hybrid DFT (HSE06) predicts that Ca3Ga3Si2SbO14 in P321, trigonal (+1.5% biaxial strain in the (0001) plane) has a mean electron effective mass of 0.44 m_e. DFT-PBEsol gives Pt3Ir2Co5 in P3m1, trigonal a formation energy of 0.10 eV/atom. HSEsol+SOC gives Ir3P2 in P-4m2, tetragonal a calculated band gap of 0.00 eV. DFT (LDA) predicts that HfSn4Se10 in P-3m1 (remark: doubtful: it includes the strain energy of another functional's geometry) has a formation energy of -0.52 eV/atom. PBEsol+SOC gives MnCu2SO6 in R3, rhombohedral (remark: doubtful) a density of states within about 0.2 eV of the Fermi level of 0.337 states/eV per atom, a largest spin moment on one atom of 4.133 μB and a largest orbital moment on one atom, in size of 0.070 μB. RPA@r2SCAN predicts that SrCoSn2Ge in I4mm, tetragonal has a formation energy of -0.35 eV/atom. BLYP predicts that Ni7Pt2 in P-62m, hexagonal has a density of states within about 0.2 eV of the Fermi level of 1.742 states/eV per atom, a spin polarisation near the Fermi level of -75.58 % and a largest spin moment on one atom of 0.751 μB. DFT-PBEsol predicts that Ti5Nb in P6/mmm, hexagonal has a density of states within about 0.2 eV of the Fermi level of 1.182 states/eV per atom.